{"compound": "Br3CdCs", "space_group": "P63/mmc", "method": "r2SCAN+rVV10", "crystallographic density Dx [g/cc]": 4.79, "ΔE vs. competing phases [meV/atom]": -19, "E_coh [eV atom⁻¹]": 2.81, "experimental value": "density = 4.77 g/cm³ (hexagonal)"}
{"compound": "PrMnO3", "space_group": "Pnma", "method": "r2SCAN+U", "crystallographic density Dx [g/cc]": 6.69, "ΔE vs. competing phases [meV/atom]": -60}
{"compound": "CaCuIn2Ni2", "space_group": "P6/mmm", "method": "r²SCAN", "crystallographic density Dx [g/cc]": 7.03, "E_coh [eV atom⁻¹]": 3.57, "Fermi-level density of states [per eV per atom]": 0.615}
{"compound": "Co3MnSc2", "space_group": "R-3m", "method": "PBE", "crystallographic density Dx [g/cc]": 6.46, "ΔE vs. competing phases [meV/atom]": -18, "E_coh [eV atom⁻¹]": 4.85, "Fermi-level density of states [per eV per atom]": 1.02}
{"compound": "Al2MgS4", "space_group": "I-4", "method": "PBE", "crystallographic density Dx [g/cc]": 2.17, "ΔE vs. competing phases [meV/atom]": 6, "E_coh [eV atom⁻¹]": 4.14}
{"compound": "Li3O4Sb", "space_group": "Cmcm", "method": "r²SCAN", "crystallographic density Dx [g/cc]": 4.60, "ΔE vs. competing phases [meV/atom]": 78, "E_coh [eV atom⁻¹]": 4.27}
{"compound": "HgLi3", "space_group": "Pnma", "method": "r²SCAN", "crystallographic density Dx [g/cc]": 4.62, "ΔE vs. competing phases [meV/atom]": 63, "E_coh [eV atom⁻¹]": 1.52, "Fermi-level density of states [per eV per atom]": 0.32}
{"compound": "Ba3CaMn3O9", "space_group": "P-6m2", "method": "PBE+U", "crystallographic density Dx [g/cc]": 5.48}